1. α-Al2O3, complex of La substituting for Al and La substituting for Al, charge +1, spin 1/2, about C1 symmetry, nucleus: Al with 6 O at 1.81 to 1.97 Å, 1.97 Å from the atom with the most spin: PBEsol on HSE06 geometries (remark: the isotropic part lacks core polarization) isotropic ²⁷Al hyperfine coupling a -5.82 MHz, axial ²⁷Al hyperfine coupling b (A∥ = a + 2b) 1.67 MHz